Task: estimate the r2SCAN+U result for colquiriite-type FeCaLiF6.
Answer: density 3.24 g/cm³ and energy above competing phases -7 meV/atom

Task: estimate the DFT-r2SCAN result for Pt3Ru2V5 [P21/m, monoclinic].
Answer: density 12.45 g/cm³, energy above competing phases 45 meV/atom, cohesive energy 5.79 eV/atom and states at Fermi level 0.64 per eV per atom